## TiMnPb18O22(101) (I4)
r²SCAN+rVV10 results
surface formation energy: 0.58 J/m2

## Ga2Cu2SeS3 (C2)
HSE06 hybrid DFT results
theoretical energy band gap: 1.94 eV
experiment: CuGaS1.5Se0.5 (alloy, I-42d): optical gap = 2.14 eV (absorption)

## BaMg2Bi2 (P-3m1)
r2SCAN meta-GGA results
remark: another defect is cheaper
E_form of the lowest-energy stoichiometric antisite pair: 2.89 eV

## W23AgN48 (C2)
r2SCAN meta-GGA results
E_f: -0.15 eV/atom

## KC3O4N3 (C2/m)
r2SCAN meta-GGA results
net magnetization: 0.00 μB/atom

## Hf3O(21-31) (R-3c)
r²SCAN+rVV10 results
surface formation energy: 2.45 J/m2

## Ag2ZnAl (Pmm2)
r2SCAN meta-GGA results
E_f: -0.02 eV/atom

## KMoO5PCl (P4/nmm)
r²SCAN+U results
cell volume per atom: 17.0 A^3/atom

## Li2TeCl6 (P-31m)
HSE06 with spin-orbit coupling results
offset of the lowest direct bandgap above the fundamental bandgap (HSE06 hybrid functional with spin–orbit interaction): 0.00 eV
Eg(HSE06) − Eg(HSE06+SOC): 0.32 eV

## AlInO3(10-10) (P63/mmc)
r2SCAN meta-GGA results
E_vac − E_VBM: 5.75 eV

## Hg3Cd8NbSe12 (P1)
r²SCAN+rVV10 results
E_f: -0.53 eV/atom

## CoMn3Si (P213)
r2SCAN meta-GGA results
modulus of elasticity in shear: 87 GPa
modulus of elasticity: 214 GPa

## GaY15Ge16O56 (Cm)
r2SCAN meta-GGA results
high-frequency dielectric constant: 4.06
lowest optical phonon frequency ω_opt(Γ): 63 cm-1
ω_max(Γ) with LO–TO splitting: 799 cm-1

## MoWC2 (Pmm2)
r2SCAN meta-GGA results
density: 12.15 g/cm³
ΔE vs. competing phases: 1 meV atom⁻¹
atomisation energy per atom: 7.37 eV/atom
electronic DOS g(EF): 0.17 per eV per atom

## CuCaO2 (P4/mmm)
r²SCAN+rVV10 results
E_f: -2.06 eV/atom

## RbZn4P3 (P4/mmm)
r2SCAN meta-GGA results
incompressibility: 43 GPa

## Sc7AsS5 (Cmcm)
r²SCAN+rVV10 results
remark: the magnetic order is undecided
largest local moment: 0.10 Bohr magnetons
saturation magnetic polarisation Js: 0.03 T
absolute spin polarisation at the Fermi level: 1 %

## PaLaBa2O6(210) (Fm-3m)
r2SCAN meta-GGA results
surface formation energy: 0.74 J/m2

## Zn2Ge2SbP3 (C2)
r²SCAN+rVV10 results
modulus of elasticity in shear: 48 GPa
modulus of elasticity: 118 GPa

## Ga8Ag7NaO16 (C2/m)
r²SCANh results
theoretical energy band gap: 2.05 eV

## Ni2Ta4N (Fd-3m)
r2SCAN meta-GGA results
E_f: -0.68 eV/atom

## VBaKO4 (Pnma)
r2SCAN meta-GGA results
net magnetization: 0.00 μB/atom

## perovskite VSmO3
r²SCAN+U results
surface oxygen vacancy formation energy: 5.23 eV

## Ga3PdZr2(010) (Cm)
r2SCAN meta-GGA results
work function: 4.39 eV

## LiTi3S6 (P-3m1)
r²SCAN+rVV10 results
density: 3.20 g/cm³
ΔE vs. competing phases: 18 meV atom⁻¹
atomisation energy per atom: 5.06 eV/atom
electronic DOS g(EF): 0.36 per eV per atom

## AgHoTe2 (P-421m)
r²SCAN+rVV10 results
E_f: -1.06 eV/atom

## CrCaO4 (I41/amd)
HSE06 hybrid DFT results
theoretical energy band gap: 3.68 eV

## MgSnP2 (I-42d)
r²SCAN+rVV10 results
modulus of elasticity in shear: 29 GPa
modulus of elasticity: 75 GPa

## SnFe5(0001) (P-3m1)
r2SCAN meta-GGA results
work function: 4.57 eV

## Ga2MgSiN4(110) (I-42m)
r2SCAN meta-GGA results
remark: from the mean of two faces 0.9 eV apart
EA (semi-local DFT): 2.77 eV
ionization energy (IE) calculated with a semilocal XC functional: 6.08 eV

## Sc4TiN4 (R-3m)
r²SCAN, with faces that a learned potential relaxed and DFT didn't results
E_f (5 nm NP, from slabs relaxed by MLIP, not DFT): -1.696 eV/atom

## Sc2Ni2In (Cmmm)
r2SCAN meta-GGA results
cell volume per atom: 17.4 A^3/atom